Q: What does r2SCAN+rVV10 give for Ge-doped polar orthorhombic Hf0.5Zr0.5O2 (Pca2₁) with Ge on 6.25% of cation sites (zero stress, single Hf15Zr15Ge2O64 SQS, homogeneous polarization switching via Pbcm, O ions crossing the cation planes)?
A: The V_TS per cation is 32.34 Å3 and the calculated band gap E_g (at the transition state) is 4.2 eV.

Q: What does HISS give for an As-vacancy defect near the Al2O3–In0.5Ga0.5As(001) (cation-terminated) interface (in In0.5Ga0.5As, 1.9 Å from Al2O3/In0.5Ga0.5As interface 2, lower cation-terminated In0.5Ga0.5As(001) face, site coordinated by 2 Ga and 2 In) (remark: one site in one model; shallow levels aren't counted; includes a wider rearrangement of the stack; the defect moves or rebonds away from this site)?
A: The equilibrium charge state with E_F = E_VBM of In0.5Ga0.5As is 3 e and the q(E_F = E_CBM), In0.5Ga0.5As is 1 e.